Calculated properties

According to r2SCAN, a neutral Pt-on-Pd antisite defect (next to 2 Fe, 6 Ni, 2 Pd and 2 Pt) in tetragonal FePtPd₃Ni₃ (#115) (32-atom supercell) has an average nearest-neighbor outward relaxation at the defect site of -0.003 angstrom and a displacement d_max of the most displaced host atom of 0.015 angstrom.

According to optB88-vdW, triclinic YNiZn₁₁ (#2) has a DOS within ~0.4 eV of EF of 0.366 states/eV per atom.

At the PBEsol level, an orthorhombic CaZnSn(001) slab (#62) (11.9 Å thick film) shows a workfunction of 2.76 eV.

According to r2SCAN, HfSc3Ge4Sb4 (I4mm) (remark: doubtful) has a DOS within ~0.4 eV of EF of 0.491 states/eV per atom.

According to HISS, a (0001) film of Sc₂Ni₆Si (ca. 11 Å thick, in the ordered crystal's own setting, outermost Ni sites occupied by Pd) has a DOS within ~0.2 eV of EF of 0.307 states/eV per atom.

According to TM, a monoclinic HfO₂(001) slab (#12) (8.1 Å thick film) has an ionization energy of 8.13 eV.

According to LDA, monoclinic ordered LaAl₀.₇₅Ga₀.₂₅ (#12) (remark: doubtful: it includes the strain energy of another functional's geometry) has a formation enthalpy of -0.43 eV atom⁻¹.

At the optPBE-vdW level, a monoclinic K₂CaSn₂S₄(010) slab (#12) (8.1 Å thick film) shows an electron affinity (EA) of 3.32 eV.

At the PBEsol level, an orthorhombic La₂AgCu(110) slab (#26) (11.0 Å thick film) shows a DOS within ~0.2 eV of EF of 1.111 states/eV per atom.

According to optB88-vdW, an orthorhombic ordered Na₀.₈Li₀.₂I(100) slab (#71) (8.9 Å thick film) (remark: doubtful: it includes the strain energy of another functional's geometry) has a surface energy per unit area of 0.36 J m⁻².

At the PBEsol level, a neutral Hg-on-Ag antisite defect in triclinic AgHg₂I₅ (#1) (32-atom cell, chemical potentials of the pure elements) shows a formation energy of 0.64 eV.

According to HSE06, Cl substituting for Te (site 4 of 4) in Pb7SSe2Te4 (P1) (1 in 8) has a calculated largest energy gap near the Fermi level of 0.700 eV and a calculated E_LUMO − E_HOMO of 0.000 eV.

At the PET-OMat-S (machine-learned potential) level, Na substituting for K in CsKZnSn (Amm2) (1 in 8) shows a substitution energy of 0.23 eV.

According to r2SCAN, rhombohedral Ti₂Au₂C (#166) has a lattice parameter along the a axis of 3.076 angstrom, a lattice parameter c of 26.89 angstrom, a ρ of 11.34 g cm⁻³, a mean NN distance of 2.386 angstrom and a minimum atomic pair distance r_min of 2.108 angstrom.

At the LDA level, rhombohedral Rh₃Cu (#166) shows a DOS within ~0.2 eV of EF of 1.155 states/eV per atom and a Fermi-surface average of vF of 4.280 10⁵ m/s.

At the vdW-DF3-opt1 level, a hexagonal ordered W₀.₂₅Mo₀.₇₅Ru(11-20) slab (#187) (6.9 Å thick film) (remark: doubtful) shows a DOS within ~0.2 eV of EF of 1.176 states/eV per atom.

At the HSE06 level, the (100) surface of PtNi6Zn2 (C2/m) (15.1 Å film) (remark: doubtful: it includes the strain energy of another functional's geometry) shows a surface energy per unit area of 1.12 J m⁻².

According to r2SCAN, a neutral V-on-Br antisite (next to 3 V) in a sheet of V2CdBr6 (27-atom cell) (remark: not the ground state; doubtful) has an electron affinity (EA) of 4.39 eV.

According to r2SCAN, a neutral Se vacancy (next to 3 In and 1 Sn) in rhombohedral ordered Sn₀.₅Ge₀.₅In₂Se₄ (#160) (28-atom supercell) has an average nearest-neighbor outward relaxation at the defect site of -0.129 angstrom and a displacement d_max of the most displaced host atom of 1.186 angstrom.

At the r2SCAN+rVV10 level, a neutral Rh vacancy in rhombohedral Fe₇Rh (#166) (32-atom host supercell, Fe-rich regime) (remark: doubtful: it includes the strain energy of another functional's geometry) shows a formation energy of 2.23 eV.

According to PBEsol, the (111) surface of Cr (Pm-3n) (5.5 Å film) has a workfunction of 4.18 eV. When Cr (Im-3m) is measured, the work function is 4.51 eV (mean of literature values).

At the HISS level, a monoclinic Ba₃Au₄Cu₂(010) slab (#12) (9.2 Å thick film) shows a workfunction of 2.78 eV.

At the r2SCAN level, tetragonal Zr₂CoPt₃Si₄ (#115) shows a DOS within ~0.4 eV of EF of 0.252 states/eV per atom and a spin polarization near the Fermi level of 23.94 %.

According to r2SCAN, Pt replacing Mg in MgGeO₃ ilmenite (1 in every 8 substituted) has a lattice parameter along the a axis of 4.968 angstrom, a lattice parameter c of 13.91 angstrom, an average distance from the dopant site to its 6 nearest neighbors of 2.218 angstrom and a relative change in mean atomic volume of 2.320 %.